AlB3As4 (Imm2) by PBE+D3(BJ) → density of states N(E) averaged over approximately EF ± 0.2 eV 0.066 states/eV per atom
α-MgSO₄ by DFT (PBEsol) → E_f -2.08 eV atom⁻¹ [experimental value: formation enthalpy = -1284.9 kJ/mol (298 K)]
Zn₂Mg₂STe₃ (Pm, no. 6), (001) plane strained biaxially by +0.8% by DFT (PBEsol) → directionally averaged hole effective mass (harmonic mean) 0.290 m₀, energy relative to the unstrained structure 0.784 meV/atom, average in-plane normal stress (+ tensile, − compressive) 0.617 GPa
thortveitite-type In₂Ge₂O₇ (C2/m, no. 12), under uniaxial strain of +1.2% in the [001] direction by HSEsol → theoretical bandgap energy 3.68 eV [experimental value: unstrained In2Ge2O7 (C2/m): band gap = 4.43 eV]
Al2ScInN4 (I-4m2) by PET-MAD-S 1.6+D3(BJ) (machine-learned potential) (remark: without LO-TO splitting) → maximum zone-center phonon frequency (no LO-TO splitting) 665 cm⁻¹
Sn₂SSe₃ (P3̄m1, no. 164), under uniaxial strain of +2% in the [11̄00] direction by PBE+D3(BJ) → directionally averaged hole effective mass (harmonic mean) 0.518 m₀, energy relative to the unstrained structure 2.789 meV/atom, σ (uniaxial, tension positive) 1.801 GPa
Ti₃HfSi₃Ge (Pm, no. 6), +1.6% biaxial strain parallel to (010), zero out-of-plane strain by DFT (PBEsol) → density of states N(E) averaged over approximately EF ± 0.2 eV 0.311 states/eV per atom, energy relative to the unstrained structure 7.451 meV/atom, average in-plane normal stress (+ tensile, − compressive) 5.216 GPa
SnIn₂Cd₃O₈ (Cm, no. 8), (010) plane strained biaxially by +1.6% by DFT (PBEsol) → unit-cell parameter a 18.69 Å, cell parameter along the b axis 3.418 Å, cell parameter along the c axis 6.383 Å, mass per unit volume 6.672 g/cm³, avg. NN distance rNN 2.117 Å, smallest first-neighbour distance of cadmium 2.140 Å